First-principles data

DFT-r2SCAN gives a (110)-oriented tetragonal ScPd₄Au₄ surface (I4/mmm, no. 139) a work function of 4.90 eV. DFT-r2SCAN predicts that a (110)-oriented orthorhombic CaAu₂Si surface (Pnma, no. 62) has a work function of 3.89 eV. DFT-r2SCAN gives a (101)-oriented monoclinic Mg₂Ag₅Ga₃ surface (C2/c, no. 15) a work function of 4.41 eV. DFT-r2SCAN gives a (31-3)-oriented monoclinic IrIn surface (C2/m, no. 12) a work function of 4.65 eV. DFT-r2SCAN gives the (010) surface of Mn2Ni (Pnma) a work function of 4.44 eV. DFT-r2SCAN gives a (10-11)-oriented hexagonal TaGe₂ surface (P6₂22, no. 180) a work function of 4.56 eV. DFT-r2SCAN gives a (21-30)-oriented hexagonal CaPd₂Au₃ surface (P6/mmm, no. 191) a work function of 4.20 eV. DFT-r2SCAN predicts that a (110)-oriented triclinic MnGa₂ surface (P-1, no. 2) has a work function of 4.44 eV. DFT-r2SCAN predicts that a (001)-oriented orthorhombic Y₂Ir₂Cu surface (Immm, no. 71) has a work function of 2.39 eV. DFT-r2SCAN gives a (013)-oriented orthorhombic La₅N₄ surface (Immm, no. 71) a work function of 2.96 eV. RPBE predicts that a (11-1)-oriented monoclinic RhBiSb surface (P2₁/c, no. 14) has a work function of 3.98 eV. DFT-r2SCAN gives a (11-22)-oriented hexagonal LaPt₂B surface (P6₂22, no. 180) a work function of 3.45 eV.